Calculated properties

MgO (magnesium oxide), Cr(Mg), charge 0, spin 2, about D4h symmetry, nucleus: Mg with 6 O at 2.05 to 2.11 Å, 4.23 Å from the atom with the most spin, mean of 4 alike / r²SCAN on HSE06 geometries / magnesium-25 quadrupole coupling constant eQV_zz/h: -3.17 MHz / N↑ − N↓ in the atom's Voronoi cell: 0.004 electrons